DFT results

r²SCAN gives GaRh$_5$V$_2$ (Pbam, No. 55) an average atomic basin volume of vanadium from Bader analysis of 9.3 Å^3, an average atomic basin volume of rhodium from Bader analysis of 15.7 Å^3 and an average atomic basin volume of gallium from Bader analysis of 11.3 Å^3.

r²SCAN gives Al$_3$Cu$_2$NiScY$_2$ (Amm2, No. 38) an average atomic basin volume of yttrium from Bader analysis of 15.6 Å^3, an average atomic basin volume of scandium from Bader analysis of 11.8 Å^3, an average atomic basin volume of nickel from Bader analysis of 25.7 Å^3, an average atomic basin volume of copper from Bader analysis of 23.7 Å^3 and an average atomic basin volume of aluminum from Bader analysis of 15.1 Å^3.

r²SCAN gives Ti3Cu2Au (P4mm) an average atomic basin volume of titanium from Bader analysis of 12.2 Å^3, an average atomic basin volume of copper from Bader analysis of 16.4 Å^3 and an average atomic basin volume of gold from Bader analysis of 20.8 Å^3.

r²SCAN gives Sr3CaRh (C2/m) an average atomic basin volume of strontium from Bader analysis of 34.0 Å^3, an average atomic basin volume of calcium from Bader analysis of 38.9 Å^3 and an average atomic basin volume of rhodium from Bader analysis of 59.3 Å^3.

r²SCAN gives Li3CuF6 (Pna21) an average atomic basin volume of lithium from Bader analysis of 2.9 Å^3, an average atomic basin volume of copper from Bader analysis of 7.0 Å^3 and an average atomic basin volume of fluorine from Bader analysis of 13.6 Å^3.

r²SCAN predicts that Lu$_2$Li$_4$O$_5$ (Cmmm, No. 65) has an average atomic basin volume of lithium from Bader analysis of 3.7 Å^3, an average atomic basin volume of lutetium from Bader analysis of 11.4 Å^3 and an average atomic basin volume of oxygen from Bader analysis of 18.1 Å^3.

r2SCAN+rVV10 predicts that C$_{24}$H$_{22}$O$_4$ (P$\bar{1}$, No. 2) has an average atomic basin volume of carbon from Bader analysis of 9.9 Å^3, an average atomic basin volume of hydrogen from Bader analysis of 6.2 Å^3 and an average atomic basin volume of oxygen from Bader analysis of 15.4 Å^3.

r²SCAN gives Ag5(BF4)2F4 (P-1) an average atomic basin volume of silver from Bader analysis of 18.1 Å^3, an average atomic basin volume of boron from Bader analysis of 1.0 Å^3 and an average atomic basin volume of fluorine from Bader analysis of 13.0 Å^3.

r²SCAN gives Nb$_2$YCaO$_7$ (Imma, No. 74) an average atomic basin volume of calcium from Bader analysis of 11.8 Å^3, an average atomic basin volume of yttrium from Bader analysis of 12.5 Å^3, an average atomic basin volume of niobium from Bader analysis of 9.7 Å^3 and an average atomic basin volume of oxygen from Bader analysis of 13.6 Å^3.

r²SCAN predicts that RuZr$_5$ (C2/m, No. 12) has an average atomic basin volume of zirconium from Bader analysis of 20.4 Å^3 and an average atomic basin volume of ruthenium from Bader analysis of 25.5 Å^3.

r²SCAN predicts that Ti$_2$AlCa$_3$Si$_3$O$_{14}$F (P$\bar{1}$, No. 2) has an average atomic basin volume of calcium from Bader analysis of 11.8 Å^3, an average atomic basin volume of aluminum from Bader analysis of 3.2 Å^3, an average atomic basin volume of titanium from Bader analysis of 6.7 Å^3, an average atomic basin volume of silicon from Bader analysis of 2.8 Å^3, an average atomic basin volume of oxygen from Bader analysis of 14.2 Å^3 and an average atomic basin volume of fluorine from Bader analysis of 11.4 Å^3.

r²SCAN gives Sc$_3$P (Cmcm, No. 63) an average atomic basin volume of scandium from Bader analysis of 17.8 Å^3 and an average atomic basin volume of phosphorus from Bader analysis of 28.9 Å^3.

r2SCAN+rVV10 gives TiCs$_2$Sb$_2$ (Ibam, No. 72) an average atomic basin volume of cesium from Bader analysis of 43.8 Å^3, an average atomic basin volume of titanium from Bader analysis of 13.7 Å^3 and an average atomic basin volume of antimony from Bader analysis of 57.9 Å^3.

r²SCAN gives Ti4ZnGa5 (P4/m) an average atomic basin volume of titanium from Bader analysis of 11.7 Å^3, an average atomic basin volume of zinc from Bader analysis of 17.1 Å^3 and an average atomic basin volume of gallium from Bader analysis of 18.1 Å^3.

r2SCAN+U predicts that Sc$_2$Co$_2$Ca$_5$O$_{12}$ (C2, No. 5) has an average atomic basin volume of calcium from Bader analysis of 11.5 Å^3, an average atomic basin volume of cobalt from Bader analysis of 6.7 Å^3, an average atomic basin volume of scandium from Bader analysis of 8.8 Å^3 and an average atomic basin volume of oxygen from Bader analysis of 13.8 Å^3.

r²SCAN predicts that InPd$_6$Sr$_2$P (Pmmn, No. 59) has an average atomic basin volume of strontium from Bader analysis of 19.0 Å^3, an average atomic basin volume of palladium from Bader analysis of 22.3 Å^3, an average atomic basin volume of indium from Bader analysis of 21.8 Å^3 and an average atomic basin volume of phosphorus from Bader analysis of 14.8 Å^3.